Computed values

- TaN (P-6m2), Co migration by the vacancy mechanism, on N's site, paired with a vacancy of N: RPBE on r²SCAN geometries (remark: the same calculation in r2SCAN missed its lab check; a lower path may be missing) activation energy of diffusion at a fixed vacancy concentration 1.92 eV
- IrF₂ → IrF + F (gas phase): CCSD(T)//ωB97X-D3(BJ) (remark: not checked against measurements) bond dissociation energy at 0 K 4.87 eV
- a-WO₃ surface (4.1 OH nm⁻²) representing the native oxide of tungsten, trichloro(cyclopentadienyl)hafnium adsorbed, in-plane cell area 1.46 nm²: transition-state theory on rev-vdW-DF2//r²SCAN+rVV10 (remark: not checked against measurements; one patch of a glass that a learned potential made) Arrhenius activation energy of molecular desorption (250 °C) 0.89 eV, log10 of the rate constant of molecular desorption in s⁻¹ (150 °C) 7.5, log10 of the rate constant of molecular desorption in s⁻¹ (250 °C) 9.6, log10 of the rate constant of molecular desorption in s⁻¹ (350 °C) 11.0, log10 of the rate constant of molecular desorption in s⁻¹ (450 °C) 11.9
- a free-standing (001) film of 6 cation layers cut from antipolar orthorhombic (Pbca) HfO2, indexed on a 10.0 × 5.2 × 5.0 Å cell, bare: r²SCAN+rVV10 (remark: not checked against measurements) mean bond length of O bound to 2 cations (at the surface) 1.97 Å, mean Bader charge of O bound to 2 cations (at the surface) -1.22 e, mean bond length of O bound to 3 cations (at the surface) 2.11 Å, mean Bader charge of O bound to 3 cations (at the surface) -1.30 e, mean bond length of O bound to 4 cations (at the surface) 2.18 Å, mean Bader charge of O bound to 4 cations (at the surface) -1.33 e
- the fcc Cu(111) / C2/m Al8Mo3(010) junction, listed from the bottom up, matched at 16:1 surface cells, strained by up to 2.9%, each crystal's close-packed rows turned from the last one's by 1°: LAK + Landauer transport (remark: the same calculation in r2SCAN missed its lab check on sharp joins of pure metals; an idealized interface; sensitive to the cell, as the crystal has few channels) specific resistance 31.8 fΩ m², mean electron reflection probability (incident from the lower Cu) 98.0 %, mean electron reflection probability (incident from the upper Al8Mo3) 42.9 %, Landauer conductance per area 0.02214 ×10¹⁵ S/m²
- a-InGaZnO₄ (cooling rate 3 K/ps), Zn atom (bonded to 4 O; 2.74 Å from the defect) at an O vacancy (charge +2; the missing O was bonded to 1 In, 1 Ga and 1 Zn; nearest metals Ga at 2.2 Å, In at 2.3 Å, Zn at 2.3 Å, Zn at 2.7 Å and Zn at 3.2 Å): r²SCAN (remark: not checked against measurements; a learned potential made the glass; without the cell's charged background, about 0.2 eV higher per unit of positive charge; with the core hole its sign may differ) initial-state Zn 1s binding-energy shift (relative to its element's mean in the defect-free film) -0.09 eV, initial-state Zn 1s binding-energy shift (relative to the same atom without the defect) -0.17 eV
- cassiterite (stannic oxide), Sb_Sn defect, charge +1, atom: O with 1 Sb at 2.00 Å and 2 Sn at 2.11 Å, 2.0 Å from the defect: HSE06 ΔSCF on r²SCAN geometries (remark: such values missed their lab check) core-level O 1s binding-energy shift (relative to the perfect crystal) 0.78 eV
- Si dangling bond (backed by two Si and one Ge) with added F near the interface of SiO2 on Si0.75Ge0.25(110) strained to Si, within Si₀.₇₅Ge₀.₂₅, 0.9 Å from interface no. 2: HISS (remark: one site in one model; the site was built around H, so may be tight; a lower structure may be missing; not checked against measurements) passivation reaction energy (negative if exothermic) exchanging atoms with F2 molecules (Fermi level at mid-gap of Si0.75Ge0.25) -4.78 eV, passivation reaction energy (negative if exothermic) from HF, releasing 1/2 H2 (Fermi level at mid-gap of Si0.75Ge0.25) -1.74 eV
- reaction Ru(CH2CHCHCH2)(PhEt)* → Ru(PhEt)* + CH2CHCHCH2* on Ru(0001) precovered with 7.5 NH per nm², 1.59 nm² cell, PhEt: ethylbenzene: RPBE//rev-vdW-DF2 (remark: a lower path may have been missed; only an estimate, as no saddle converged; the reactant is unbound in this method, so this means little) activation barrier from the adsorbed reactant 0.85 eV
- H at an interstitial site in amorphous In-Zn oxide (In:Zn = 1:1 at. ratio), model 4 (162 atoms/cell), Fermi level at EC, reservoir ½H₂: HSE06 (remark: a learned potential made the glass; the activation energy is too high, to judge by measurements; corrected for the glass's own relaxation) lowest formation energy plus long-range migration barrier (charge +1) -0.06 eV
- Pca2_1 Hf₀.₅Zr₀.₅O₂ (010) slab in vacuum (6 cation layers), 1 HF adsorbed for every 27 Å² of each face, alternately stacked Hf and Zr planes, polar direction parallel to c: LDA on r²SCAN+rVV10 geometries (remark: not checked against measurements) surface energy (mean of both faces, relative to the crystal and free HF at 0 K) 0.47 J/m2, energy relative to the bulk monoclinic (P21/c) phase and free HF at 0 K 174.0 meV per cation, energy of the crystal that it was cut from relative to the bulk monoclinic (P21/c) phase 43.3 meV per cation, energy change from the bare film (per HF taken up, negative if favorable) -2.572 eV
- *CH₂C(OH)CHCO → *CH₂C(O)CHCO + *H over Rh(111): harmonic transition-state theory on r²SCAN+rVV10//rev-vdW-DF2 (remark: the same calculation in rev-vdW-DF2 missed its lab check on barriers; the slab's lower magnetic state isn't used) log10 of the forward rate constant in s⁻¹ (200 °C) 7.9, log10 of the forward rate constant in s⁻¹ (300 °C) 8.7, log10 of the forward rate constant in s⁻¹ (400 °C) 9.3, log10 of the backward rate constant in s⁻¹ (300 °C, per site at unit coverages) 5.2, log10 of the reaction probability per collision from the gas (300 °C) 0.0
- the gas-phase dissociative ionization e⁻ + Al(C5Me5)Me2 → AlMe2⁺ + C5Me5 + 2 e⁻: r²SCAN-D4//ωB97X-D3(BJ) (remark: not checked against measurements) thermochemical threshold energy at 0 K 9.28 eV
- methylated amorphous SiO₂ as a model for SiOCH, with 2.8 Si–CH₃ nm⁻² and 1.4 OH nm⁻², reaction [CH2O3S]H* + RuO4 → [CH2O3S]ORuO2(OH)* at a full inhibitor layer of methanesulfonic acid (bound by MeSO3H + OH* → CH3SO3* + H2O; 0.7 per nm²), in-plane cell area 1.45 nm²: r²SCAN+rVV10 (remark: not checked against measurements; one patch of a glass that a learned potential made; the slab may have a lower form) reaction energy (from the separated reactants to the adsorbed products) -0.84 eV
- reaction ReO(NH₂)(g) + e⁻ → ReO⁺(g) + NH₂⁻(g) + e⁻: B2GP-PLYP-D3(BJ)//ωB97X-D3(BJ) (remark: not checked against measurements; a ground state's spin is unsure) thermochemical threshold energy at 0 K 12.38 eV
- AlF₃/α-AlF₃(011̄2) with one AlF₃ unit added, reaction Al* + F* + Al(CH3)3(g) → Al(CH3)* + AlF(CH3)2(g) at the added Al atom (originally bonded to 5 F), 1.92 nm² slab cell: ωB97M-V//r²SCAN+rVV10 (remark: not checked against measurements) reaction energy of the ligand's uptake -0.34 eV